DFT results

When a neutral interstitial Cu atom (Cu_{i}) in NaCl-type sodium bromide (32 atoms/cell) is calculated with GGA-PBEsol, the largest atomic shift in the host crystal is 0.302 angstrom.
We ran GGA-PBE on a neutral missing O atom (v_{O}) (next to 1 Si) in ordered ZrGe0.5Si0.5O4 (space group I-4) (24 atoms/cell) and found that its largest atomic shift in the host crystal is 0.210 angstrom.